{"compound": "Co3CuNi4", "space_group": "Cm", "system": "+1.5% biaxial strain in the (001) plane", "method": "PBEsol", "magnetic moment [μB per atom]": 0.9}
{"compound": "In3Ga2As5", "space_group": "P4/mmm", "method": "HSE06", "remark": "doubtful", "DOS near EF (about ±0.2 eV) [states/eV per atom]": 0.289}
{"compound": "Ag4Fe2Sn2Se7S", "space_group": "Pm", "system": "at 2 GPa", "method": "HSE12s", "calculated lowest direct band-gap energy E_dir [eV]": 1.286, "largest single-site spin moment (m_max) [Bohr magnetons]": 3.597}
{"compound": "Li₄H₁₆As₃PC₄O₁₂", "space_group": "P1", "method": "HSE06+D3", "cell volume per atom [Å^3/atom]": 10}